DFT results

ordered Hg0.5Zn0.5S0.5Se0.5 in R3m, No. 160, +3% biaxial strain in the (0001) plane, other dimensions held by PET-MAD-S 1.6+D3(BJ) (machine-learned potential) (remark: without LO-TO splitting) → highest optical phonon frequency at Γ 256 cm^-1
Li3AgI4 in Pc by DFT (r2SCAN) → formation energy per atom -1.24 eV/atom
Hg2SnS2Te in I4/mmm, No. 139, at 3 GPa by LAK → density of electronic states g(E) within roughly 0.2 eV on either side of the Fermi level 0.256 states/eV per atom
In3Al3As4P2 in Cm, No. 8, at 1.5 GPa by DFT-PBEsol → CBM effective mass 0.11 m₀
RbBrF in I4/mmm, No. 139, on the lattice of RbClF by DFT (LDA) → calculated direct gap E_g,dir 2.428 eV
pyrite-type PtO2 by M06-SX → calculated direct gap E_g,dir 2.356 eV, orientationally averaged effective hole mass (harmonic average) 1.857 m₀
magnesium chromium tantalum oxide (MgCr2TaO6) in R3, No. 146 by DFT (r2SCAN) (remark: doubtful: the run may have ended in a false, metastable or unconverged electronic or spin state) → formation energy per atom -2.64 eV/atom
NbMnFeGa intermetallic in P-43m, No. 215 by DFT-PBEsol → formation energy per atom -0.25 eV/atom
EuCoZn3 intermetallic in Pm-3m, No. 221 by SevenNet-l3i5 (machine-learned potential) (remark: without LO-TO splitting) → highest optical phonon frequency at Γ 326 cm^-1
strontium molybdenum sulfide (Sr3MoS6) in C2/m, No. 12 by DFT (r2SCAN) → average first-shell bond length around the S site 2.395 Å
CuBSSe in Cc, +0.8% biaxial strain in the (100) plane by DFT (r2SCAN) → strong optical absorption onset E_onset at 10 μm⁻¹ 2.919 eV, reflectance at 589 nm 27.83 %, n at 589 nm 3.233, absorption index k at 589 nm 0.003, n at 193 nm 2.723, absorption index k at 193 nm 1.490
LiHSe in Cc, No. 9 by DFT (r2SCAN) → calculated direct gap E_g,dir 3.255 eV
sodium gallium chloride (Na4GaCl5) in C2/m, No. 12 by OFR2 (remark: doubtful: it includes the strain energy of another functional's geometry) → formation energy per atom -1.66 eV/atom
ordered BeSiP1.5As0.5 in C2, No. 5 by DFT (r2SCAN) → S-wave velocity of the polycrystalline material 5.012 km s⁻¹, θ_D from the mean sound velocity 637.7 K
LaGaOSe2 in P4/nmm, No. 129 by PBE0 → calculated direct gap E_g,dir 2.570 eV
HfTiNbN3 in P3m1 by hybrid DFT (HSE06) → calculated energy band gap 0.00 eV